DFT results

Within DFT-LDA, a neutral Ba vacancy (V_{Ba}) (8-fold site) in Ba2Se4Si in Ama2 (28-atom supercell) (remark: doubtful: the moment doesn't fit the electron count, so bands are partly filled on this k-mesh) is found to have a net spin magnetization integrated over the cell of 1.497 Bohr magnetons and a largest atomic spin magnetic moment of 0.218 Bohr magnetons.

A Sn atom occupying a Ga lattice site (Sn_{Ga}) in intermetallic CrPt6Ga in P4/mmm (1/4 substitution) was studied in r2SCAN-L (remark: doubtful: it includes the strain energy of another functional's geometry), where its ΔE_sub equals 0.36 eV.

Cd2Cu4Se7Si2Te in Cm was studied in PET-MAD-S 1.6 (machine-learned potential), where its bulk modulus equals 56 GPa.

Within DFT-LDA, Ga12SSb6Sn3Te2 in Fmm2 (remark: doubtful: it includes the strain energy of another functional's geometry) is found to have an E_f of -0.12 eV atom⁻¹.

Within GGA-PBEsol, Sr2NiPt3Ge4 (strontium nickel platinum germanide) in P-4m2 is found to have a near-Fermi-level density of states (DOS, window half-width ≈ 0.4 eV) of 0.541 states/eV per atom.

The (110) surface of Mo5Pt4 in I4/mmm (17.7 Å film) was studied in PET-OMAD-S (machine-learned potential), where its surface energy per unit area equals 2.31 J m-2.

Within GGA-PBEsol, the (100) surface of Sc5Bi in Cmmm (4.5 Å film) is found to have a surface energy per unit area of 1.14 J m-2.

Within PET-OMat-S (machine-learned potential), Sc3Hf2ZrN6 (scandium hafnium zirconium nitride) in C2/m is found to have a volume of 11.7 Å³/atom.

Within r2SCAN+D3(BJ)-ATM, a N atom occupying an O lattice site (N_{O}) (next to 1 Zr) in SrLa2ZrO6 (strontium lanthanum zirconium oxide) in R3 (4.17% N doping) is found to have a net spin magnetization integrated over the cell of 1 Bohr magnetons and a largest atomic spin magnetic moment of 0.715 Bohr magnetons.

Within DFT-LDA, a (100) slab of intermetallic PdZn3 in I4/mmm (9.2-Å-thick slab) (remark: doubtful: it includes the strain energy of another functional's geometry) is found to have a surface energy per unit area of 1.63 J m-2.

Within r2SCAN meta-GGA, a (010) slab of intermetallic Y6Au5Sn in Cmmm (22.8-Å-thick slab) is found to have a surface energy per unit area of 1.03 J m-2.

Within PET-OMat-S (machine-learned potential), SrRuFeO6 (strontium ruthenium iron oxide) in P312 is found to have a bulk modulus of 88 GPa.

Within PET-MAD-S 1.6 (machine-learned potential), a neutral Al vacancy in CaMgAl4 in F-43m (48-atom cell, from the pure elements) is found to have an E_f of 1.07 eV.

Within M08-SO, Cs2K2OsO4 (cesium potassium osmium oxide) in C2/m (remark: doubtful) is found to have a theoretical maximum gap around the Fermi energy of 4.286 eV.

Within HSE06 hybrid DFT, a (110) slab of intermetallic MgAu8Al2 in C2/m (7.7-Å-thick slab) (remark: doubtful) is found to have a near-Fermi-level density of states (DOS, window half-width ≈ 0.2 eV) of 0.247 states/eV per atom.

Within r2SCAN+rVV10, Mn substituting for Fe (site 2 of 2) in LiFeO3 in P1 (1 in 6) (remark: not the ground state) is found to have a net spin magnetization integrated over the cell of 17 Bohr magnetons and a largest atomic spin magnetic moment of 2.360 Bohr magnetons.